Simulation summary

compound	system	theory	remark	⁹¹Zr dipolar hyperfine term T (A∥ = a_iso + 2T) [MHz]
baddeleyite (zirconia)	Se_O defect, charge -1, spin 1/2, on the O site with 3 Zr at a mean 2.09 Å, about C1 symmetry, nucleus: Zr with 7 O at 2.04 to 2.34 Å and 1 Se at 3.42 Å, 4.03 Å from the atom with the most spin	PBEsol on HSE06 geometries	hardly checked against measurements for such a metal; the orbital term is left out, and may be large; the isotropic part lacks core polarization	1.33